First-principles data

r²SCAN run on Cu3Au-type Mn3Ge, dilute-limit Ag incorporation (remark: it replaces Mn; with a chemical potential of -0.05 eV for the replaced atom) finished: solution energy referenced to the solute's elemental chemical potential = 0.84 eV